[r2SCAN shifted to the HSE06 gap] hexagonal ErO₃H₃ in P6₃/m (remark: 4f levels left out): direct absorption edge (α = 1 μm⁻¹) = 5.57 eV, calculated absorption onset relative to the band gap = 0.06 eV, direct absorption edge (α = 10 μm⁻¹) = 6.62 eV, coefficient of direct absorption for 589 nm light = 0.00 per μm, ideal solar cell efficiency for a 0.5 μm thick absorber with direct absorption only = 0.0 %
[r2SCAN+rVV10] triclinic GaY₅S₉ in P1̄: mean Bader basin volume V_Bader of Y = 14.4 Å^3, mean Bader basin volume V_Bader of Ga = 13.1 Å^3, mean Bader basin volume V_Bader of S = 32.6 Å^3
[r2SCAN+rVV10] triclinic Au₂SCl₂ in P1̄: hole DOS mass mdh = 1.1 m₀, valence band effective density of states Nv at 300 K = 2.7e+19 per cm³, valence-band separation Ev1 − Ev2 = 0.02 eV
[r2SCAN+U] cubic Ba₂MnCmO₆ in Fm3̄m: E_f = -2.8 eV atom⁻¹